Simulation summary

Within r2SCAN+rVV10, an I41/amd CaCrO4(100)/P21/m V2O5(001) junction is found to have a work of separation of 0.360 J m⁻², a shortest nearest-neighbour distance across the interface of 2.55 Å and an interface dipole potential of 0.422 eV.

Within r2SCAN+rVV10, a Fm-3m NaBr(110)/I-42d CdSnAs2(110) junction, coincidence cell 2 is found to have a work of separation of 0.559 J m⁻², a shortest nearest-neighbour distance across the interface of 2.84 Å and an interface dipole potential of -0.861 eV.

the In0.375Ga0.625N–In0.1875Ga0.8125N heterointerface, pseudomorphic on In0.375Ga0.625N(0001) was studied in HSE06 with spin–orbit coupling (remark: this method failed a lab check: barrier for holes), where its VBO (In0.375Ga0.625N − In0.1875Ga0.8125N) equals 0.103 eV.

Within r2SCAN meta-GGA, monoclinic Ta2N3F (C2/m) is found to have a bulk modulus B of 124 GPa.

Within r2SCAN+rVV10, a Fm-3m CeO2(110)/Ibam SiS2(010) junction is found to have a work of separation of 0.301 J m⁻², a shortest nearest-neighbour distance across the interface of 3.06 Å and an interface dipole potential of -0.111 eV.

Within r2SCAN+rVV10, a R-3c LaAlO3(11-20)/F-43m ZnTe(110) junction is found to have a work of separation of 0.669 J m⁻², a shortest nearest-neighbour distance across the interface of 1.97 Å and an interface dipole potential of -0.807 eV.

Within r2SCAN+rVV10 with HSE06 band edges, a P42/nmc HfO2(001)/P4mm BaTiO3(100) heterostructure is found to have a VBO (HfO2 − BaTiO3) of -0.940 eV and a CBO (HfO2 − BaTiO3) of 2.08 eV.

the In0.5Ga0.5As0.5625P0.4375–In0.3125Al0.25Ga0.4375P heterointerface, pseudomorphic on GaAs(001) was studied in HSE06 with spin–orbit coupling, where its CBO (In0.3125Al0.25Ga0.4375P − In0.5Ga0.5As0.5625P0.4375) equals 0.331 eV, its VBO (In0.5Ga0.5As0.5625P0.4375 − In0.3125Al0.25Ga0.4375P) equals 0.451 eV, its computed band gap of In0.5Ga0.5As0.5625P0.4375 equals 1.26 eV and its computed band gap of In0.3125Al0.25Ga0.4375P equals 2.04 eV.

Within r2SCAN+rVV10, Fm-3m NaCl(100) on Fm-3m ThO2(111), fit 2 is found to have a work of separation of 0.355 J m⁻², a shortest nearest-neighbour distance across the interface of 2.49 Å and an interface dipole potential of -0.0948 eV.

Within HSE06 hybrid DFT, tetragonal zinc orthostannate (P4122) is found to have a computed Eg of 3.26 eV.

orthorhombic Ga3TlO6 (Pna21) (carriers: electrons) was studied in HSE06 with spin-orbit coupling where it matters, over all directions, where its CBM effective mass equals 0.25 m0.

Within r2SCAN+rVV10 with HSE06 band edges, a P-3m1 CaO2H2(0001)/R-3m Ca2Pt3O8(0001) heterostructure is found to have a VBO (CaO2H2 − Ca2Pt3O8) of -2.50 eV and a CBO (CaO2H2 − Ca2Pt3O8) of 0.680 eV.